{"formula": "NiAuAg6In4", "sg": "Cm", "xc": "revTPSS", "remark": "doubtful: it includes the strain energy of another functional's geometry", "energy of mixing from NiAg3In2 and AuAg3In2 in the Pm structure [meV/atom]": 0.945}